Computed values

- trigonal SSb<sub>4</sub>Se in P-3m1, lattice fixed to that of Bi<sub>4</sub>SeS: r2SCAN+rVV10 mean nearest-neighbour distance 2.868 angstrom, d<sub>avg</sub> (Sb site to first-shell neighbours) 3.041 angstrom
- tin disulfide (SnS<sub>2</sub>), 2D form, biaxial strain ε<sub>∥</sub> = -1.2%: DFT (r2SCAN) mean nearest-neighbour distance 2.562 angstrom, thickness d from the bottommost to the topmost atom 2.955 angstrom, d<sub>min</sub>(Sn–first shell) 2.562 angstrom, maximum first-shell bond length around tin 2.562 angstrom
- monoclinic Cl<sub>6</sub>GeMn<sub>2</sub> in C2/m, 90° spin-spiral state: rVV10 mean nearest-neighbour distance 2.566 angstrom
- orthorhombic AuCo<sub>2</sub>Lu<sub>2</sub>Mg<sub>3</sub>Y in Amm2, lattice fixed to that of Mg<sub>3</sub>YLu<sub>2</sub>Ir<sub>2</sub>Au: DFT (r2SCAN) mean nearest-neighbour distance 2.793 angstrom, mean Co-site bond distance (CN = 9) 2.895 angstrom